Simulation summary

Compound, Method, Energy from the start [eV]
"Si: silicon with 1 B and 1 P added, and 4 Si removed, structure f54c82", PBEsol, -0.51